Computed values

According to HSE06 hybrid DFT, the (010) surface of In3Ga2PSb4 [Imm2] (8.8 Å film) has a calculated E_g^dir of 0.608 eV. At the HSE06 hybrid DFT level, S_Te in Sc4CuTe [P2_1/m] (1-in-4 replacement) shows a DOS near E_F (about ±0.4 eV) of 0.657 states/eV per atom. At the DFT (PBEsol) level, Cu4TiTe4 [I-42m] (remark: doubtful) shows a hole effective mass (harmonic mean over directions) of 0.809 m₀. According to HSE06 hybrid DFT, the (101) surface of W6Mo [I4/mmm] (9.4 Å film) has a calculated band gap of 0.00 eV.